Simulation summary

According to PBE+D3(BJ), an atomically thin sheet of WSeS (tungsten sulfoselenide) [C2/m] (1-layer slab) has an E_vac − E_CBM of 3.52 eV.